Formula & Symmetry & Method & Plasma frequency [eV] & Rms Fermi velocity [×10⁵ m/s] & Resistivity times mean free path [×10⁻¹⁶ Ω m²] & Lowest plasma frequency [eV] & Highest plasma frequency [eV] & Resistivity times mean free path along best axis [×10⁻¹⁶ Ω m²] \\
\hline
orthorhombic La₃Sb₂P & Fddd & r2SCAN+rVV10 & 1.01 & 3.89 & 199 & 0.98 & 1.05 & 188 \\